| crystal | symmetry | method | result | observed |
|---|---|---|---|---|
| Rb3ScBr6 | Fm-3m | r2SCAN+rVV10 | density 3.37 g cm⁻³; atomization energy per atom 3.50 eV per atom | - |
| RbLi2FeF6 | R-3 | r2SCAN+U | density 3.03 g cm⁻³; E_compound − E_competing phases 18 meV/atom | - |
| LuAlF6 | P312 | DFT (r2SCAN) | density 5.23 g cm⁻³; E_compound − E_competing phases 47 meV/atom; atomization energy per atom 5.73 eV per atom | - |
| CsPtSn | F-43m | DFT (r2SCAN) | density 6.25 g cm⁻³; E_compound − E_competing phases 231 meV/atom; atomization energy per atom 3.48 eV per atom | - |
| Tm3Mg5Pd8 | Pm-3m | DFT (r2SCAN) | density 8.75 g cm⁻³; E_compound − E_competing phases 7 meV/atom; density of states at the Fermi energy 0.49 per eV per atom | - |
| ScTiSe2 | P-3m1 | DFT (r2SCAN) | density 5.27 g cm⁻³; atomization energy per atom 4.97 eV per atom; density of states at the Fermi energy 0.49 per eV per atom | - |
| L12 Cu3Au | Pm-3m | DFT (r2SCAN) | density 12.36 g cm⁻³; E_compound − E_competing phases -14 meV/atom; atomization energy per atom 3.82 eV per atom; density of states at the Fermi energy 0.26 per eV per atom | - |
| Cs2Ni2As2O3(AsO4)2 | P3 | r2SCAN+U | density 4.36 g cm⁻³; E_compound − E_competing phases 29 meV/atom | - |
| Y3Mg4Al2 | P-62m | DFT-PBE | density 3.13 g cm⁻³; E_compound − E_competing phases 5 meV/atom; atomization energy per atom 3.08 eV per atom; density of states at the Fermi energy 0.50 per eV per atom | - |
| LuCoIn5 | P4/mmm | DFT (r2SCAN) | density 8.92 g cm⁻³; E_compound − E_competing phases 2 meV/atom; atomization energy per atom 3.25 eV per atom; density of states at the Fermi energy 0.34 per eV per atom | - |
| DyPdTl | P-62m | DFT-PBE | density 11.61 g cm⁻³; E_compound − E_competing phases 10 meV/atom; density of states at the Fermi energy 0.86 per eV per atom | - |
| KScO2 | Fd-3m | DFT (r2SCAN) | density 3.59 g cm⁻³; E_compound − E_competing phases 125 meV/atom; atomization energy per atom 5.54 eV per atom | KScO2 (α-NaFeO2 type, R-3m): density = 3.46 g/cm³ (powder) |
| Pd6Ga2Si | P-62m | DFT-PBE | density 9.91 g cm⁻³; E_compound − E_competing phases 2 meV/atom; atomization energy per atom 4.21 eV per atom; density of states at the Fermi energy 0.38 per eV per atom | - |
| LiMo2S4F | P-3m1 | r2SCAN+rVV10 | density 4.47 g cm⁻³; E_compound − E_competing phases 29 meV/atom; atomization energy per atom 4.87 eV per atom | - |
| Ta9Os5Rh2 | I4/mmm | DFT-PBE | density 17.62 g cm⁻³; atomization energy per atom 8.20 eV per atom; density of states at the Fermi energy 0.91 per eV per atom | - |
| ZrMn6Sn4As2 | P6/mmm | DFT (r2SCAN) | density 7.26 g cm⁻³; atomization energy per atom 3.59 eV per atom; density of states at the Fermi energy 0.49 per eV per atom | - |